Simulation summary

C-doped stepped Ir(211) (one dopant atom on the Ir site 2.2 Å below the surface), C relaxes off the site by rev-vdW-DF2 => z(C) − z(top atoms of clean surface) -0.29 Å, C displacement from the ideal lattice site 2.35 Å, shortest C–Ir distance 1.99 Å, Bader charge on C -0.50 e, maximum displacement of the host atoms 0.07 Å